Calculated properties

Task: estimate the PBEsol on HSE06 geometries result for a Zn interstitial defect (Zn_i) in zinc-blende SiGe (F-43m) (an ordered alloy, charge +1, spin 1/2, about Td symmetry, nucleus: Si with 4 Ge at 2.41 to 2.47 Å and 1 Zn at 2.50 Å, 2.5 Å from the atom with the most spin, mean of 4 alike) (remark: another electronic state than HSE06's; not a gapped ground state in this method).
Answer: spin density integrated over the atom's Voronoi cell 0.004 electrons

Task: estimate the r²SCAN+rVV10 result for the etch step Cl(g) → Cl (on the site's own Si), with the surface's Ge-Si parted (the first reaction of Cl• near the Si-Si back bond of (*Ge)(*Si)SiCl2; once the site has reacted with 1 Cl2; Ge in place of one of the site's Si neighbours) on silicon (100) surface in the 2×1 reconstruction with one chlorine atom at each end of every dimer (1.18 nm² surface cell) (remark: includes the strain of a crowded layer).
Answer: Δμ_⊥ per cell (initial surface → TS, outward positive) -0.22 e Å, Hirshfeld charge at the saddle point on the Si atom taking part in the reaction 0.21 e, Hirshfeld charge at the saddle point on the Cl atom taking part in the reaction -0.20 e and change Δp in the outward component of the cell's electric dipole moment from the starting surface to the final state with products adsorbed 0.02 e Å

Task: estimate the r2SCAN result for V_C close to the interface between nitrided SiO2 and the polar faces of 4H-SiC (0.8 Å into the 4H-SiC from interface 2, the C face, (000-1), of 4H-SiC against nitrided SiO2, at a site bonded to 1 O + 3 Si) (remark: one site in one model; shallow levels aren't counted; the defect moves or rebonds away from this site).
Answer: q(E_F = E_VBM), 4H-SiC 2 e and stable charge state at the CBM of 4H-SiC 0.00 e

Q: What does transition-state theory on RPBE with r²SCAN+rVV10's prefactor give for a single zirconium atom on the (100) face of gold (remark: the same calculation in r2SCAN+rVV10 missed its lab check on barriers; the adatom is metastable, as it's lower once it enters or rearranges the surface; the prefactor is assumed, and may be tenfold off; only a scale, as the barrier is under 3 kT)?
A: The k_ex per path, adatom ↔ surface atom (T = 25 °C) is 3.5e+12 s⁻¹, the k_ex per path, adatom ↔ surface atom (T = 100 °C) is 3.6e+12 s⁻¹, the k_ex per path, adatom ↔ surface atom (T = 250 °C) is 3.8e+12 s⁻¹ and the k_ex per path, adatom ↔ surface atom (T = 400 °C) is 3.9e+12 s⁻¹.

Task: estimate the harmonic transition-state theory on RPBE//rev-vdW-DF2 result for SiH2Cl2* dissociation into SiH2Cl* and Cl* on the Si-terminated (112) surface of tetragonal WSi2 with 18.5 preadsorbed W atoms per nm² (surface cell area 1.24 nm²) (remark: the surface itself rearranges; an adsorbed state may be short-lived; it may split as it lands; the layer is metastable; only an estimate, as no saddle converged; further bonds break past the saddle).
Answer: log10 of the forward rate constant in s⁻¹ at 200 °C 12.3, log10 of the forward rate constant in s⁻¹ at 300 °C 12.4 and log10 of the forward rate constant in s⁻¹ at 400 °C 12.4

Task: estimate the r²SCAN+rVV10 result for an N atom (in CH5InN; bonded to 2 H and In; accepting an H bond from O) of the adsorbed product of the step O-InMe2* + NH3 → O-InMe(NH2)* + CH4 (earlier: InMe3 binds at O-H and loses Me as CH4) on α-cristobalite SiO2(101) surface with 4.9 single silanol groups per nm² (0.61 nm⁻² coverage) (remark: the product may have lower forms).
Answer: min. N-H bond distance 1.01 angstrom, longest N–H bond length 1.02 angstrom, length of the N–In bond 2.10 angstrom, acceptor···H separation in the H bond accepted from O–H 1.60 angstrom and z coordinate relative to the highest non-hydrogen atom of the slab without adsorbate 1.2 angstrom

Task: estimate the r²SCAN+rVV10 result for the P21/c monoclinic phase of ZrO2 with Ba dopants on 6.25% of cation sites and Ta co-dopants on 12.5% (cell and ions relaxed to zero stress, single Zr26Ta4Ba2O64 SQS cell) (remark: not checked against measurements).
Answer: average ion-clamped dielectric constant ε_∞ 4.95

Q: What does ωB97X-D3(BJ) give for gaseous Ir((CH3)3CNH)(CO)2?
A: The μ_tot is 2.92 D.

Task: estimate the harmonic transition-state theory on optB88-vdW//rev-vdW-DF2 result for the Al(C2H5)3* → Al(C2H5)2* + C2H5* step on a mixed Al/Co-terminated CoAl(110) slab carrying 4.4 co-adsorbed Cl per nm² (surface cell area 0.91 nm²) (remark: the same calculation in rev-vdW-DF2 missed its lab check on clean surfaces' barriers; the saddle has no imaginary mode on a rigid slab; the layer rearranges into a higher form than its reference, and a lower one may exist; may be too fast, as any rise to the separated fragments isn't counted).
Answer: log10 of the reactive sticking probability at 300 °C, assuming no blocking by the layer -0.4

Q: What does HISS give for interstitial H near the interface of amorphous HfO2 on amorphous In2O3 (0.9 Å into the amorphous In2O3 from interface 1, bonded to 1 O at charge +1, bonded to 1 In at charge -1, Fermi level at the VBM of amorphous In2O3, against H2 molecules) (remark: one site in one model; its depth differs with its charge; not checked against measurements)?
A: The defect formation energy in charge state -1 is 4.21 eV.

Task: estimate the RPBE//rev-vdW-DF2 result for SiI3(a) → SiI2(a) + I(a) on the Si-terminated (110) face of Mo5Si3 (remark: the barrier may be too low, as DFT didn't follow the whole path; the saddle is mainly another motion than the bond's breaking).
Answer: forward activation barrier from the adsorbed reactant 0.06 eV

Task: estimate the harmonic transition-state theory on RPBE//rev-vdW-DF2 result for CH3CH2OH* dissociating to CH2CH2OH* + H* on Ru(0001) at 1.9 chd/nm² (1.59 nm² cell, chd: 1,3-cyclohexadiene).
Answer: log10 k_b (s⁻¹ per site, unit coverages) at 300 °C 5.5

Q: What does rev-vdW-DF2 on r²SCAN+rVV10 geometries give for one Re atom on free-standing monolayer 1T-ZrS2 with two S vacancies, one in each face and as close as they can be (remark: the same calculation in r2SCAN+rVV10 missed its lab check; includes a lasting relaxation of the sheet; the empty opening is metastable)?
A: The adsorption energy at the most stable site, relative to the isolated atom (positive = bound) is 5.72 eV, the E_TS (through-sheet penetration, free atom = 0) is -4.61 eV, the most favourable site energy, adatom on the perfect sheet taken as zero is -0.93 eV and the energy relative to an adatom on the pristine sheet at the transition state for passing through is 0.18 eV.

Task: estimate the r²SCAN-D4/SMD//B3LYP-D4 result for aqueous Si–N hydrolysis (cluster: SiF3-NHBH2, model for: SiBN, reagent: H2O, assisting species: H3PO4) (explicit solvation by 3 further H2O, 1 mol dm⁻³ etchant, by an associative mechanism) (remark: this method missed its lab check; no saddle was found, so a constrained structure stands in for it).
Answer: relative Gibbs energy of TS1 (Si-O formation, 25 °C, separated reactants taken as zero) 42.6 kJ mol⁻¹

Q: What does binary-encounter-Bethe (BEB) theory on G0W0 levels//ωB97X-D3(BJ) give for gaseous SiH3(NHMe) (name: (methylamino)silane) (remark: not checked against measurements)?
A: The electron collisional ionisation rate coefficient in a Maxwellian plasma with kT_e = 2 eV is 2.4e-16 m³/s, the electron collisional ionisation rate coefficient in a Maxwellian plasma with kT_e = 3 eV is 2e-15 m³/s, the electron collisional ionisation rate coefficient in a Maxwellian plasma with kT_e = 5 eV is 1.3e-14 m³/s and the electron collisional ionisation rate coefficient in a Maxwellian plasma with kT_e = 10 eV is 7.1e-14 m³/s.

Q: What does HSE06-D3//r²SCAN+rVV10 give for MeOH adsorbed on fluorinated wurtzite ZnO(0001), with 5.6 bridging F per nm² (molecular adsorption, coverage 0.92 nm⁻²) (remark: not checked against measurements; the slab has an unscreened polarization field; a bond of the surface opens)?
A: The E_ad (negative values indicate attraction to the surface) is -1.25 eV.

Q: What does RPBE on r²SCAN geometries give for Cd migration by the vacancy mechanism in Ti2AlC (P63/mmc) (on Al's site, paired with a vacancy of Al) (remark: the same calculation in r2SCAN missed its lab check)?
A: The activation energy for diffusion with a frozen-in vacancy concentration is 0.68 eV.

Q: What does r²SCAN+rVV10 give for Nb on Mo's site beside C on S's site in free-standing monolayer 2H-MoS2 (remark: such values missed their lab check)?
A: The charge-state transition level (-/2-) referenced to the VBM is 2.27 eV, the charge-state transition level (-/2-) under the CBM is -0.51 eV and the ε(-1/-2) − E_vac is -3.89 eV.

Task: estimate the r2SCAN result for cubic SrF2 (strontium fluoride) (Fm-3m) (cubic fluorite phase, [110] tensile loading, zero lateral and shear stresses).
Answer: length of the most stretched Sr–F bond at 0% tensile strain 2.507 angstrom, length of the most stretched Sr–F bond at 1% tensile strain 2.517 angstrom, length of the most stretched Sr–F bond at 2.5% tensile strain 2.535 angstrom, length of the most stretched Sr–F bond at 5% tensile strain 2.566 angstrom, length of the most stretched Sr–F bond at 7.5% tensile strain 2.601 angstrom and length of the most stretched Sr–F bond at 10% tensile strain 2.639 angstrom

Q: What does RPBE//r²SCAN+rVV10 give for the reaction Hf(C2H5)3* + F* + C2H6(g) → Hf(C2H5)4* + HF(g) at a top Hf atom (originally bonded to 6 F) on amorphous HfOF2 (1.39 nm² cell) (remark: not checked against measurements; one site of one small amorphous model)?
A: The energy change on ligand uptake is 3.86 eV.

Q: What does r2SCAN give for Ag on Ta's site next to a vacancy of Ta in θ-TaN (P-6m2) (in the lowest form on its migration path) (remark: not checked against measurements)?
A: The trace of the relaxation volume tensor is -1.2 Å3.

Q: What does r²SCAN-D4//ωB97X-D3(BJ) give for the gas-phase electron-impact dissociative ionization e + BCl2(NiPr2) → BCl(NiPr2)⁺ + Cl + 2e (remark: not checked against measurements)?
A: The reaction threshold energy from thermochemistry at 0 K is 10.88 eV.

Q: What does rev-vdW-DF2//r²SCAN+rVV10 give for the etch step HBr(g) → Br (on 1 Ti) + H (on 1 O), with the surface's Ti-F formed (HBr splitting its H-Br bond, starting over Ti and O) on fluorinated anatase TiO2(001) (F_term = 4.7 nm⁻²) (1.28 nm² surface cell) (remark: not checked against measurements; a higher saddle may lie on the way; the saddle covers only a later part of the step; the saddle covers only part of the step)?
A: The reverse activation barrier, E_a,rev is 0.63 eV.

Task: estimate the r²SCAN with semicore states result for an O atom (bonded to 3 In and 1 Zn at 2.09 to 2.21 Å) in amorphous In-Zn-O with In:Zn = 5:1 (no defects, quench #6) (remark: such values missed their lab check; a learned potential made the glass).
Answer: NQCC C_Q for ¹⁷O -1.76 MHz

Task: estimate the harmonic transition-state theory on rev-vdW-DF2 result for the elementary step Ir(CH2CHCH2)3* → Ir(CH2CHCH2)2(CH2CHCH)* + H* on O-covered Ir(211) with 7.7 preadsorbed O atoms per nm² (surface cell area 1.82 nm²) (remark: this method missed its lab check on clean surfaces' barriers; may be too fast, as any rise to the separated fragments isn't counted).
Answer: log10 of the forward rate constant in s⁻¹ at 200 °C 6.1, log10 of the forward rate constant in s⁻¹ at 300 °C 7.0, log10 of the forward rate constant in s⁻¹ at 400 °C 7.7 and log10 of the reactive sticking probability at 300 °C, assuming no blocking by the layer 0.0

Q: What does DLPNO-CCSD(T)/CBS//B3LYP-D4 plus ωB97M-V/SMD solvation give for the hydrolytic cleavage in water of the silicon–bromine bond on a halogen-etched silicon surface modeled as a Si(SiH3)3–Br cluster (in water alone, 1 additional explicit solvent water, associative mechanism) (remark: this method missed its lab check)?
A: The free energy of the pre-reaction complex with respect to the isolated reactants at 25 °C is 28.7 kJ mol⁻¹, the relative Gibbs energy of TS1 (Si-O formation, 25 °C, separated reactants taken as zero) is 32.2 kJ mol⁻¹, the Gibbs free energy change for forming the intermediate adduct from the separated reactants at 25 °C is 33.7 kJ mol⁻¹ and the G_rel of the product complex (25 °C, reference: infinitely separated reactants) is 37.9 kJ mol⁻¹.

Task: estimate the r²SCAN molecular dynamics result for the recoil ejection of Hf from the surface of amorphous HfO2 with 6.7 OH per nm² (kick along the outward normal to the Hf atom, which has 7 Hf-O bonds to the surface and lies 4.27 Å below the highest atom, 1.19 nm² cell at 0 K) (remark: not checked against measurements; it passes close to another atom; a learned potential made the glass).
Answer: E_th for ejection of Hf as HfO3 26.6 eV

Q: What does a mean-field microkinetic model on rev-vdW-DF2 (worse than guessing on published processes) give for thermal ALD of Ni on Ni(111) from NiCp(NO), then NH3, then H2 (doses: 10 Pa for 2 s then 100 Pa for 10 s then 100 Pa for 10 s, with 5 s purges) (remark: this model missed its lab check; may miss an oxide, with no Hubbard U; the model has no sink for the precursor's carbon, so any that stays limits growth; no sign that the precursor is stable; the precursor may go on decomposing, so the real window may end far lower; the film may be impure)?
A: The maximum deposition temperature within the ALD window, scanned from 50 to 400 °C is 400 °C.

Q: What does PBEsol on HSE06 geometries give for the vacancy–Si complex (VIn–SiIn) in zinc-blende indium phosphide (F-43m) (charge -1, spin 1/2, about C1 symmetry, nucleus: P with 4 In at 2.56 to 2.60 Å, 4.05 Å from the atom with the most spin)?
A: The spin density integrated over the atom's Voronoi cell is 0.046 electrons.

Task: estimate the PBEsol result for wurtzite GaN alloyed with Ca and Zr at 16.7% and 16.7% of the cation sites, respectively ((0001) film, ε_xx = ε_yy = 0%, single SQS cell (Ga32Ca8Zr8N48)) (remark: not checked against measurements).
Answer: static dielectric constant perpendicular to c at fixed strain 12.26 and ε_∥(0) for E ∥ c at fixed strain 15.21

Q: What does rev-vdW-DF2 give for an adlayer of Al(CH3) on the Al termination of NiAl(100) (surface cell area 1.0 nm²) (remark: at best metastable in rev-vdW-DF2; a forced packing, past saturation)?
A: The work function of the adsorbate-covered surface at 11.0 per nm² is 4.09 eV and the average Bader charge per adsorbate at a coverage of 11.0 nm⁻² is -0.04 e.

Q: What does ωB97M-V//ωB97X-D3(BJ) give for the gas-phase abstraction B(CH3)3 + O → B(CH2)(CH3)2 + OH?
A: The Δ_rH(298 K) is -29.1 kJ mol⁻¹, the Gibbs free energy of reaction at 100 °C and 1 bar is -40.9 kJ mol⁻¹, the Gibbs free energy of reaction at 200 °C and 1 bar is -44.7 kJ mol⁻¹, the Gibbs free energy of reaction at 300 °C and 1 bar is -48.7 kJ mol⁻¹ and the Gibbs free energy of reaction at 400 °C and 1 bar is -52.8 kJ mol⁻¹.